Simulation summary

Task: estimate the r2SCAN result for an additional O atom in a-Hf₄₁Si₁₁N₄₈ (single cell, lowest-energy site, Hf neighbors at 2.04, 2.04 and 2.22 Å) (remark: a learned potential made the glass).
Answer: ω_min of the three O vibrational modes in the frozen-host approximation 242 cm⁻¹, second-highest of the three vibrational frequencies of O in the frozen host 403 cm⁻¹ and highest of the three local vibrational mode (LVM) frequencies of O in the frozen host 630 cm⁻¹